Compound & Symmetry & Case & Method & Remark & Result \\
\hline
C2 Hf1 N3 Ti4 & C2/m & (001) facet, 4.8 Å film & DFT (r2SCAN) & - & average nearest-neighbor distance ⟨dNN⟩ 1.998 Å; geometric slab thickness excluding atomic radii 3.961 Å; shortest interatomic distance 1.929 Å \\
Mg1 O6 Sn4 Zn1 & - & neutral Mg-on-Sn antisite defect (site 3 of 4) in a sheet, 36-atom cell & hybrid DFT (HSE06) & - & thickness between the outermost atoms 2.570 Å; average outward displacement of the defect's nearest neighbors 0.118 Å; largest displacement of a host atom 0.200 Å \\
UN & Fm-3m & - & DFT (PBEsol) & - & magnetic moment 0.54 μ_B/atom \\
Au1 Rb1 Se1 & Cmcm & (100) facet, 6.8 Å film & DFT (PBEsol) & - & electron affinity χ 2.70 eV \\
Co1 Ge1 Pt1 & P3m1 & (11-20) facet, 8.1 Å film & hybrid DFT (HSE06) & doubtful & work function Φ 4.95 eV \\
Al3 Cu2 Ru1 & P4/mmm & neutral Al vacancy (8-fold site), 24-atom cell, from the pure elements & r2SCAN+SOC & - & defect formation enthalpy ΔHf 1.52 eV \\
H1 K1 Se3 & P-1 & (001) facet, 18.9 Å film & HSEsol & - & electron affinity χ 3.75 eV \\
As2 Pt1 Rb4 & R-3m & (11-20) facet, 14.5 Å film & DFT (PBEsol) & - & density of states within about 0.2 eV of the Fermi energy 0.931 states/eV per atom \\
Sc3Ag4Ge2 & P31m & neutral Ag vacancy (9-fold site), 27-atom cell & HSEsol & - & density of states within about 0.4 eV of the Fermi energy 0.399 states/eV per atom \\
Ba2 La2 O12 W2 Zn1 & R-3 & Nb replacing W, 1 in 4 & DFT (r2SCAN) & - & ΔE_sub 0.67 eV \\
Au1 Bi1 Cu5 Sn5 & P1 & - & hybrid DFT (HSE06) & - & density of states within about 0.4 eV of the Fermi energy 0.324 states/eV per atom \\
Au1 In1 Sb1 & F-43m & neutral Sb-on-Au antisite defect, 48-atom cell & OFR2 & - & density of states within about 0.4 eV of the Fermi energy 0.489 states/eV per atom \\